[r2SCAN on r2SCAN+rVV10 geometries] α-cristobalite SiO2(101) surface with 4.9 single silanol groups per nm², C atom (in C9H23HfN2O; bonded to H, O and 2 C) of the adsorbed product of the step O-Hf(NEtMe)3* + iPrOH → O-Hf(NEtMe)2(OiPr)* + HNEtMe (earlier: Hf(NEtMe)4 binds at O-H and loses NEtMe as HNEtMe), adsorbed at an areal density of 0.61/nm² (remark: the product may have lower forms): C Bader charge (ground state) = 0.57 e, Bader charge on C in the core-hole state, including the charge of the hole = -0.54 e, adsorbate Bader electron gain in the core-hole state (overstates charge transfer) = 0.08